DFT results

## Sc3InGa2N6 [Cm], neutral Ga vacancy (site 2 of 2), 24-atom cell, from the pure elements
MACE-MPA-0 (machine-learned potential) results
E_f: 3.58 eV

## rhombohedral ordered RbO₃I₀.₅Br₀.₅ [R3m]
DFT-PBEsol results
formation energy per atom: -0.90 eV per atom